When Ir diffusion via vacancies in Os in P63/mmc, no. 194 (substitutional on the Os site, paired with V_Os) is calculated with optB86b-vdW on r2SCAN geometries (remark: the same calculation in r2SCAN missed its lab check on differences between solutes), the Q with thermal equilibrium vacancies is 6.24 eV and the activation energy of diffusion at a fixed vacancy concentration is 2.93 eV. When Re migration by the vacancy mechanism in RhSi in Pnma (on Rh's site, paired with a vacancy of Rh, axes b < a < c, rich limits set by the pure elements or spontaneous vacancies, ignoring other compounds) is calculated with r2SCAN (remark: this method missed its lab check; diffusion in real samples may be far faster), the activation energy of diffusion with equilibrium vacancies, Rh-rich is 5.76 eV and the activation energy of diffusion with equilibrium vacancies, Si-rich is 4.07 eV. We ran optB86b-vdW on r2SCAN geometries on Na migration by the vacancy mechanism in IrSi in Pnma (on Si's site, paired with a vacancy of Si, axes b < a < c, rich limits set by the pure elements or spontaneous vacancies, ignoring other compounds) (remark: the same calculation in r2SCAN missed its lab check; may not be converged with the cell's size; an upper bound; diffusion in real samples may be far faster) and found that its activation energy of diffusion with equilibrium vacancies, Ir-rich is 2.99 eV and its activation energy of diffusion with equilibrium vacancies, Si-rich is 4.28 eV. We ran RPBE on r2SCAN geometries on Cd migration by the vacancy mechanism in W2C in P-31m (on W's site, paired with a vacancy of W, rich limits set by the pure elements or spontaneous vacancies, ignoring other compounds) (remark: the same calculation in r2SCAN missed its lab check; diffusion in real samples may be far faster) and found that its activation energy of diffusion with equilibrium vacancies, W-rich is 4.22 eV and its activation energy of diffusion with equilibrium vacancies, C-rich is 4.17 eV. We ran r2SCAN on Y diffusion via vacancies in VN in P-6m2, no. 187 (substitutional on the V site, paired with a V vacancy, chemical potentials limited by the elemental phases or spontaneous vacancy formation, competing compounds neglected) (remark: this method missed its lab check; a structure wasn't relaxed in its final electronic state; diffusion in real samples may be far faster) and found that its activation energy of diffusion with equilibrium vacancies, V-rich is 6.14 eV and its activation energy of diffusion with equilibrium vacancies, N-rich is 3.43 eV. We ran RPBE on r2SCAN geometries on Ca migration by the vacancy mechanism in AuAl2 in Fm-3m (on Al's site, paired with a vacancy of Al, rich limits set by the pure elements or spontaneous vacancies, ignoring other compounds) (remark: the same calculation in r2SCAN missed its lab check; may not be converged with the cell's size; diffusion in real samples may be far faster) and found that its activation energy of diffusion with equilibrium vacancies, Au-rich is 1.29 eV and its activation energy of diffusion with equilibrium vacancies, Al-rich is 1.92 eV. We ran PBEsol on r2SCAN geometries on Ca diffusion via vacancies in Ta2C in P-3m1, no. 164 (Ta sublattice, paired with V_Ta, rich limits at the elemental references or the onset of spontaneous vacancy formation, other compounds not considered) (remark: the same calculation in r2SCAN missed its lab check; diffusion in real samples may be far faster) and found that its activation energy of diffusion with equilibrium vacancies, Ta-rich is 8.46 eV and its activation energy of diffusion with equilibrium vacancies, C-rich is 7.46 eV. We ran RPBE on r2SCAN geometries on Fe migration by the vacancy mechanism in TiC in Fm-3m (on Ti's site, paired with a vacancy of Ti, rich limits set by the pure elements or spontaneous vacancies, ignoring other compounds) (remark: the same calculation in r2SCAN missed its lab check; an upper bound; a lower path may be missing; diffusion in real samples may be far faster) and found that its activation energy of diffusion with equilibrium vacancies, Ti-rich is 9.10 eV and its activation energy of diffusion with equilibrium vacancies, C-rich is 8.60 eV. When Ni diffusion via vacancies in MoC in P-6m2, no. 187 (Mo sublattice, paired with V_Mo, rich limits at the elemental references or the onset of spontaneous vacancy formation, other compounds not considered) is calculated with r2SCAN (remark: this method missed its lab check; diffusion in real samples may be far faster), the activation energy of diffusion with equilibrium vacancies, Mo-rich is 8.23 eV and the activation energy of diffusion with equilibrium vacancies, C-rich is 7.80 eV. When K diffusion via vacancies in Ru2Al3 in I4/mmm, no. 139 (Ru sublattice, paired with V_Ru, rich limits at the elemental references or the onset of spontaneous vacancy formation, other compounds not considered) is calculated with optB86b-vdW on r2SCAN geometries (remark: the same calculation in r2SCAN missed its lab check; may not be converged with the cell's size; diffusion in real samples may be far faster), the activation energy of diffusion with equilibrium vacancies, Ru-rich is 4.53 eV and the activation energy of diffusion with equilibrium vacancies, Al-rich is 2.85 eV. When Ni diffusion via vacancies in NbN in P-6m2, no. 187 (N sublattice, paired with V_N, rich limits at the elemental references or the onset of spontaneous vacancy formation, other compounds not considered) is calculated with PBEsol on r2SCAN geometries (remark: the same calculation in r2SCAN missed its lab check; diffusion in real samples may be far faster), the activation energy of diffusion with equilibrium vacancies, Nb-rich is 3.65 eV and the activation energy of diffusion with equilibrium vacancies, N-rich is 6.32 eV. When Ca diffusion via vacancies in NbSi2 in P6222, no. 180 (Si sublattice, paired with V_Si, rich limits at the elemental references or the onset of spontaneous vacancy formation, other compounds not considered) is calculated with optB86b-vdW on r2SCAN geometries (remark: the same calculation in r2SCAN missed its lab check; diffusion in real samples may be far faster), the activation energy of diffusion with equilibrium vacancies, Nb-rich is 2.09 eV and the activation energy of diffusion with equilibrium vacancies, Si-rich is 2.89 eV. We ran RPBE on r2SCAN geometries on Fe diffusion via vacancies in ZrN in Fm-3m, no. 225 (Zr sublattice, paired with V_Zr, rich limits at the elemental references or the onset of spontaneous vacancy formation, other compounds not considered) (remark: the same calculation in r2SCAN missed its lab check; diffusion in real samples may be far faster) and found that its activation energy of diffusion with equilibrium vacancies, Zr-rich is 4.60 eV and its activation energy of diffusion with equilibrium vacancies, N-rich is 2.63 eV. When Pt diffusion via vacancies in Hf in P63/mmc, no. 194 (substitutional on the Hf site, paired with V_Hf) is calculated with PBEsol on r2SCAN geometries (remark: the same calculation in r2SCAN missed its lab check on differences between solutes), the Q with thermal equilibrium vacancies is 3.13 eV and the activation energy of diffusion at a fixed vacancy concentration is 0.77 eV. When In diffusion via vacancies in HfN in Fm-3m, no. 225 (Hf sublattice, paired with V_Hf, rich limits at the elemental references or the onset of spontaneous vacancy formation, other compounds not considered) is calculated with optB86b-vdW on r2SCAN geometries (remark: the same calculation in r2SCAN missed its lab check; diffusion in real samples may be far faster), the activation energy of diffusion with equilibrium vacancies, Hf-rich is 6.10 eV and the activation energy of diffusion with equilibrium vacancies, N-rich is 4.44 eV. We ran RPBE on r2SCAN geometries on Ir migration by the vacancy mechanism in RhAl in Pm-3m (starting from Ir on Al's site and a vacancy of Al, whose lowest pair has Ir moved to Rh's site, rich limits set by the pure elements or spontaneous vacancies, ignoring other compounds) (remark: the same calculation in r2SCAN missed its lab check; an upper bound; diffusion in real samples may be far faster) and found that its activation energy of diffusion with equilibrium vacancies, Rh-rich is 1.86 eV and its activation energy of diffusion with equilibrium vacancies, Al-rich is 3.44 eV. We ran r2SCAN on Ru diffusion via vacancies in Pd2Si in P-62m, no. 189 (Pd sublattice, paired with V_Pd, rich limits at the elemental references or the onset of spontaneous vacancy formation, other compounds not considered) (remark: this method missed its lab check; diffusion in real samples may be far faster) and found that its activation energy of diffusion with equilibrium vacancies, Pd-rich is 2.88 eV and its activation energy of diffusion with equilibrium vacancies, Si-rich is 1.84 eV. We ran r2SCAN on Rh diffusion via vacancies in WSi2 in I4/mmm, no. 139 (Si sublattice, paired with V_Si, rich limits at the elemental references or the onset of spontaneous vacancy formation, other compounds not considered) (remark: this method missed its lab check; may not be converged with the cell's size; an upper bound; diffusion in real samples may be far faster) and found that its activation energy of diffusion with equilibrium vacancies, W-rich is 2.16 eV and its activation energy of diffusion with equilibrium vacancies, Si-rich is 2.63 eV. When Sn diffusion via vacancies in Ta2AlC in P63/mmc, no. 194 (substitutional on the Al site, paired with V_Al) is calculated with optB86b-vdW on r2SCAN geometries (remark: the same calculation in r2SCAN missed its lab check; diffusion in real samples may be far faster), the activation energy of diffusion with equilibrium vacancies, referenced to bulk Al is 3.28 eV. We ran r2SCAN on Cu diffusion via vacancies in NiSi2 in Fm-3m, no. 225 (Si sublattice, paired with V_Si, rich limits at the elemental references or the onset of spontaneous vacancy formation, other compounds not considered) (remark: this method missed its lab check; diffusion in real samples may be far faster) and found that its activation energy of diffusion with equilibrium vacancies, Ni-rich is 1.79 eV and its activation energy of diffusion with equilibrium vacancies, Si-rich is 1.95 eV. When In diffusion via vacancies in Ni2Al3 in P-3m1, no. 164 (from In_Ni plus V_Ni, ground-state pair has In moved to the Al sublattice, rich-limit chemical potentials from the elements or vanishing vacancy formation energy, competing compounds neglected) is calculated with PBEsol on r2SCAN geometries (remark: the same calculation in r2SCAN missed its lab check; an upper bound; diffusion in real samples may be far faster), the activation energy of diffusion with equilibrium vacancies, Ni-rich is 3.73 eV and the activation energy of diffusion with equilibrium vacancies, Al-rich is 2.18 eV. We ran r2SCAN on Re diffusion via vacancies in TiAl3 in I4/mmm, no. 139 (from Re_Al plus V_Al, ground-state pair has Re moved to the Ti sublattice, rich-limit chemical potentials from the elements or vanishing vacancy formation energy, competing compounds neglected) (remark: this method missed its lab check; diffusion in real samples may be far faster) and found that its activation energy of diffusion with equilibrium vacancies, Ti-rich is 2.91 eV and its activation energy of diffusion with equilibrium vacancies, Al-rich is 3.49 eV. We ran r2SCAN on Fe diffusion via vacancies in Ni2Si in Pnma, no. 62 (Ni-site species + V_Ni pair, cell setting b < a < c, chemical-potential range cut off by elemental precipitation or spontaneous vacancies, stability against other compounds not imposed) (remark: this method missed its lab check; diffusion in real samples may be far faster) and found that its activation energy of diffusion with equilibrium vacancies, Ni-rich is 2.41 eV and its activation energy of diffusion with equilibrium vacancies, Si-rich is 1.62 eV. When Pt migration by the vacancy mechanism in ZrC in Fm-3m (on Zr's site, paired with a vacancy of Zr, rich limits set by the pure elements or spontaneous vacancies, ignoring other compounds) is calculated with r2SCAN (remark: this method missed its lab check; a lower path may be missing; diffusion in real samples may be far faster), the activation energy of diffusion with equilibrium vacancies, Zr-rich is 10.41 eV and the activation energy of diffusion with equilibrium vacancies, C-rich is 9.27 eV. We ran optB86b-vdW on r2SCAN geometries on Ag diffusion via vacancies in Al in Fm-3m, no. 225 (substitutional on the Al site, paired with V_Al) (remark: the same calculation in r2SCAN missed its lab check on differences between solutes) and found that its Q with thermal equilibrium vacancies is 1.04 eV and its activation energy of diffusion at a fixed vacancy concentration is 0.52 eV. When Mn diffusion via vacancies in Mo2C in Pbcn, no. 60 (on the Mo site, paired with a V_Mo, axes a < c < b, rich limits from the pure elements or spontaneous vacancy formation, competing phases ignored) is calculated with r2SCAN (remark: this method missed its lab check; a lower path may be missing; diffusion in real samples may be far faster), the activation energy of diffusion with equilibrium vacancies, Mo-rich is 4.95 eV and the activation energy of diffusion with equilibrium vacancies, C-rich is 4.69 eV. We ran RPBE on r2SCAN geometries on La migration by the vacancy mechanism in RuSi in Pm-3m (on Ru's site, paired with a vacancy of Ru, rich limits set by the pure elements or spontaneous vacancies, ignoring other compounds) (remark: the same calculation in r2SCAN missed its lab check; an upper bound; diffusion in real samples may be far faster) and found that its activation energy of diffusion with equilibrium vacancies, Ru-rich is 3.16 eV and its activation energy of diffusion with equilibrium vacancies, Si-rich is 2.69 eV. When Na diffusion via vacancies in Ti2N in P42/mnm, no. 136 (Ti sublattice, paired with V_Ti, rich limits at the elemental references or the onset of spontaneous vacancy formation, other compounds not considered) is calculated with optB86b-vdW on r2SCAN geometries (remark: the same calculation in r2SCAN missed its lab check; diffusion in real samples may be far faster), the activation energy of diffusion with equilibrium vacancies, Ti-rich is 5.86 eV and the activation energy of diffusion with equilibrium vacancies, N-rich is 3.69 eV. We ran optB86b-vdW on r2SCAN geometries on Ca migration by the vacancy mechanism in CuAl2 in I4/mcm (on Al's site, paired with a vacancy of Al, rich limits set by the pure elements or spontaneous vacancies, ignoring other compounds) (remark: the same calculation in r2SCAN missed its lab check; an upper bound; diffusion in real samples may be far faster) and found that its activation energy of diffusion with equilibrium vacancies, Cu-rich is 1.59 eV and its activation energy of diffusion with equilibrium vacancies, Al-rich is 1.83 eV. We ran r2SCAN on La diffusion via vacancies in WC in P-6m2, no. 187 (W sublattice, paired with V_W, rich limits at the elemental references or the onset of spontaneous vacancy formation, other compounds not considered) (remark: this method missed its lab check; may not be converged with the cell's size; diffusion in real samples may be far faster) and found that its activation energy of diffusion with equilibrium vacancies, W-rich is 9.07 eV and its activation energy of diffusion with equilibrium vacancies, C-rich is 8.61 eV. When Na diffusion via vacancies in OsAl in Pm-3m, no. 221 (Al sublattice, paired with V_Al, rich limits at the elemental references or the onset of spontaneous vacancy formation, other compounds not considered) is calculated with RPBE on r2SCAN geometries (remark: the same calculation in r2SCAN missed its lab check; a lower, disordered structure isn't counted; diffusion in real samples may be far faster), the activation energy of diffusion with equilibrium vacancies, Os-rich is 4.65 eV and the activation energy of diffusion with equilibrium vacancies, Al-rich is 5.38 eV. We ran optB86b-vdW on r2SCAN geometries on Rh migration by the vacancy mechanism in Ag in Fm-3m (on Ag's site, paired with a vacancy of Ag) (remark: the same calculation in r2SCAN missed its lab check on differences between solutes) and found that its Q with thermal equilibrium vacancies is 2.20 eV and its activation energy of diffusion at a fixed vacancy concentration is 1.26 eV.